La3BiTe2 (space group Cmmm) | Meep, on r2SCAN+rVV10 | wire grid polarizer contrast ratio at 193 nm: 21.3 dB | wire-grid transmittance T at λ = 193 nm: 29 %
TlCrO3 (space group Pnma) | Meep, on r2SCAN+U with the gap of HSE06 | wire grid polarizer contrast ratio at 193 nm: 43.7 dB | wire-grid transmittance T at λ = 193 nm: 27 %
Sc7Cl12 (space group R-3) | Meep, on r2SCAN with the gap of HSE06 | wire grid polarizer contrast ratio at 193 nm: 12.6 dB | wire-grid transmittance T at λ = 193 nm: 49 %
Ba2S3 (space group I41md), gap: HSE06, wavelength: 193, period: 100, width: 30, height: 225 | Meep, on r2SCAN+U+rVV10 with the gap of HSE06 | wire grid polarizer contrast ratio at 193 nm: 51.2 dB | wire-grid transmittance T at λ = 193 nm: 9 %
Ti4ZnN2 (space group Cmcm) | Meep, on r2SCAN | wire grid polarizer contrast ratio at 193 nm: 23.0 dB | wire-grid transmittance T at λ = 193 nm: 28 %
Ti6MoCo5 (space group Immm), gap: HSE06, wavelength: 193, period: 100, width: 30, height: 300 | Meep, on r2SCAN | wire grid polarizer contrast ratio at 193 nm: 24.7 dB | wire-grid transmittance T at λ = 193 nm: 17 %
pilsenite (Bi4Te3) | Meep, on r2SCAN+rVV10 | wire grid polarizer contrast ratio at 193 nm: 10.2 dB | wire-grid transmittance T at λ = 193 nm: 23 %
Tm4Bi3Te (space group Cmmm) | Meep, on r2SCAN+rVV10 | wire grid polarizer contrast ratio at 193 nm: 20.2 dB | wire-grid transmittance T at λ = 193 nm: 30 %
rhombohedral Sb2Te3 (space group R-3m) | Meep, on r2SCAN+D4 with the gap of HSE06 | wire grid polarizer contrast ratio at 193 nm: 10.0 dB | wire-grid transmittance T at λ = 193 nm: 23 %
SrV2O5 (space group Pmmn), gap: G0W0, wavelength: 193, period: 100, width: 30, height: 150 | Meep, on r2SCAN+U with the gap of VASP's G0W0@r2SCAN | wire grid polarizer contrast ratio at 193 nm: 31.2 dB | wire-grid transmittance T at λ = 193 nm: 24 %
GaSnBi (space group I4mm) | Meep, on r2SCAN+rVV10 | wire grid polarizer contrast ratio at 193 nm: 3.4 dB | wire-grid transmittance T at λ = 193 nm: 28 %
Sr4Hf3TiO12 (space group P-1) | Meep, on r2SCAN with the gap of HSE06 | wire grid polarizer contrast ratio at 193 nm: 6.4 dB | wire-grid transmittance T at λ = 193 nm: 67 %